Calculated properties

r²SCAN+rVV10 predicts that a Cl atom (bonded to Si, and to Ti of the surface) of intact adsorbed Si2Cl6 on TiO₂(101) (anatase, clean surface) (areal coverage of 0.86 per square nanometer) (remark: at best metastable, as a reacted form is lower) has a bond length Cl-Si of 2.06 Å, a bond length Cl-Ti (to the surface) of 2.87 Å and a height above the adsorbate-free surface's top heavy atom of 1.9 Å.